Computed values

According to HSE03, neutral V_{Cl} (next to 1 Cd and 2 Mg) in a sheet of ordered Mg0.5Cd0.5Cl2 (24 atoms/cell) (remark: doubtful) has an ionization potential of 5.4 eV. At the SevenNet-l3i5 (machine-learned potential) level, monoclinic In3Ga3Te5Se (Pm) shows a G_VRH of 18.59 GPa, a polycrystalline Young's modulus (Hill) of 48.13 GPa, a maximum zone-centre phonon frequency ω_max of the modelled cell of 125.9 1/cm, an enthalpy of mixing ΔH_mix from the P2/m end members InGaTe2 and InGaSe2 of 3.039 meV atom⁻¹, a νH of 0.294 and an isotropic aggregate VP of 3.199 km/s.